First-principles data

At the DFT-PBEsol level, ordered Ge0.5Sn0.5O2 (space group P21/m) (remark: doubtful) shows a hole effective mass (harmonic mean over directions) of 2.145 mₑ. According to HSE06+D3(BJ), a sheet of Bi2S3 (bismuth sulfide) (two monolayers in the same orientation, sulfur above sulfur) has a calculated E_g of 1.6 eV. According to rev-vdW-DF2, a sheet of MoSe2 (two layers, turned 180°, Se over Mo) has an electron affinity χ of 4.2 eV. At the MACE-MPA-0 (machine-learned potential) level, HfSn3Se4S4 (space group R-3m) (superlattice period 2 + 2) shows a bulk modulus of 31 GPa. At the PBE+D3 level, a sheet of Ge2P2Te (bilayer, 180° twist, P above subsurface P) shows a DOS within ~0.2 eV of E_F of 0.381 states/eV per atom. At the DFT (LDA) level, zinc-blende AlP (space group F-43m) shows a bulk modulus of 87 GPa. In experiments on it, the bulk modulus is 95 GPa. At the r2SCAN+D3(BJ) level, a sheet of GaS (gallium sulfide) (parallel bilayer, S-on-Ga stacking) shows a calculated E_g^dir of 2.786 eV. At the r2SCAN+D3(BJ)+SOC level, a sheet of WSSe (two layers, parallel, S over W) (remark: doubtful) shows an ionisation energy of 4.4 eV. According to MACE-MPA-0 (machine-learned potential), YTaSiGe (space group Pmc21) (superlattice period 1 + 1) has a formation energy from the elements of -0.5 eV per atom. According to DFT (LDA), a sheet of GeSb2S4 (remark: doubtful) has an ionisation energy of 6.0 eV. At the PBE+D3(BJ) level, a sheet of InS (indium sulfide) (parallel bilayer, S-on-In stacking) shows a bilayer binding energy of 0.286 J/m². At the DFT-r2SCAN level, CoNiGeSi (space group Pmm2) shows a V/N of 12 Å3/atom. According to DFT-PBEsol, TaNbTiCN2 (space group Pm) (superlattice period 1 + 1) has a V/N of 11 Å3/atom. At the DFT-r2SCAN level, the Ir-Pd compound IrPd (space group P4/mmm) (superlattice period 1 + 1) shows a bulk resistivity × MFP, c direction of 4.710 10⁻¹⁶ Ω m². At the WC level, MoN (space group P63/mmc) shows a DOS within ~0.4 eV of E_F of 0.392 states/eV per atom. At the DFT-PBE level, Cs2HgPbF6 (cesium mercury lead fluoride) (space group P4/mmm) (superlattice period 1 + 1) shows a hole effective mass (harmonic mean over directions) of 0.498 mₑ, an arithmetic mean of the Voigt and Reuss shear moduli of 16.34 GPa, a modulus of elasticity (Hill average) of 43.45 GPa, a ν (Hill average) of 0.330, a polycrystalline P-wave velocity of 3.291 km s⁻¹ and a S-wave velocity of the polycrystalline material of 1.659 km s⁻¹. According to PBE+D3(BJ), a sheet of SnTe2 (tin telluride) (2L, θ = 180°, Te atop Te) (remark: doubtful) has a DOS within ~0.2 eV of E_F of 0.465 states/eV per atom. At the DFT (LDA) level, a sheet of SnS2 (two layers, parallel, S over a deeper S) shows a bilayer binding energy of 0.177 J/m². According to DFT-PBEsol, InGaSbBi (space group R3m) (superlattice period 1 + 1) has a density of 6.450 g/cc, an average nearest-neighbor distance ⟨d_NN⟩ of 2.754 Å, a cell length a of 4.528 Å, a unit-cell parameter c of 22.41 Å, an average nearest-neighbor distance around In (CN = 4) of 2.843 Å and an average nearest-neighbor distance around Ga (CN = 4) of 2.730 Å. According to rSCAN, ordered PdSi0.5Ge0.5 (space group Pmc21) (superlattice period 1 + 1) has a DOS within ~0.4 eV of E_F of 0.253 states/eV per atom. At the DFT-PBEsol level, BaSrTi2O6 (barium strontium titanium oxide) (space group Pmma) (superlattice period 2 + 2) shows an effective mass of electrons of 0.56 mₑ. According to MACE-MPA-0 (machine-learned potential), Cd2MgZnO4 (cadmium magnesium zinc oxide) (space group P-4m2) (superlattice period 1 + 1) has an elastic stiffness constant C44 of 40.20 GPa, a ν (Hill average) of 0.373, a polycrystalline P-wave velocity of 5.084 km s⁻¹, a S-wave velocity of the polycrystalline material of 2.284 km s⁻¹ and an elastic-constant Debye temperature T_D of 314.6 K. According to PBE+D3(BJ), AlVS4 (aluminum vanadium sulfide) (space group P2/m) has an average nearest-neighbor distance around S (CN = 3) of 2.360 Å. According to HSE06@PBE, a sheet of ordered GaTe0.5Se0.5 (parallel bilayer, Te-on-Ga stacking) (remark: doubtful) has an electron affinity χ of 4.2 eV. According to PBE+D3(BJ), WMoSe2S2 (space group P-6m2) (superlattice period 2 + 2) has an elastic stiffness constant C13 of 12.16 GPa, an elastic stiffness constant C33 of 66.98 GPa, an elastic stiffness constant C44 of 22.31 GPa and a ν (Hill average) of 0.199. At the DFT-HSE06 level, a sheet of WS2 (tungsten sulfide) (2L, θ = 180°, S atop S) shows a calculated E_g of 2.1 eV. According to DFT-PBEsol, KLaHfSnO6 (space group P4/mmm) (2 + 2 superlattice) has a density of 7.031 g/cc, an average nearest-neighbor distance ⟨d_NN⟩ of 2.188 Å, a cell length a of 4.061 Å, a unit-cell parameter c of 16.36 Å, an average nearest-neighbor distance around Sn (CN = 6) of 2.047 Å and an average nearest-neighbor distance around Hf (CN = 6) of 2.052 Å. According to PET-OMat-S+D3(BJ) (machine-learned potential), InMgSiN3 (space group Cc) has a formation energy from the elements of -0.9 eV per atom. According to DFT-PBEsol, MnCoPt2Pd2Ni2 (space group Pmmm) (superlattice period 1 + 1) has a DOS within ~0.4 eV of E_F of 1.159 states/eV per atom, a spin polarisation in the vicinity of the Fermi level of -37.36 % and a largest single-site spin moment (m_max) of 3.580 Bohr magnetons. At the DFT-PBEsol level, Co4NiPtCu2 (space group P2/m) (1 + 1 superlattice) shows a total magnetic moment per atom of 0.9 μ_B/atom. According to DFT-HSE06, a sheet of CoI2 (cobalt iodide) (two monolayers in the same orientation, iodine above iodine) (remark: doubtful: this k-mesh is coarse for a metal) has a workfunction of 5.4 eV. According to DFT-PBE, TaNb3C2N2 (space group Pmm2) (superlattice period 2 + 2) has a density of 9.686 g/cc, an average nearest-neighbor distance ⟨d_NN⟩ of 2.205 Å, a cell length a of 3.049 Å, a unit-cell parameter b of 5.459 Å, a unit-cell parameter c of 10.54 Å and an average nearest-neighbor distance around N (CN = 6) of 2.222 Å.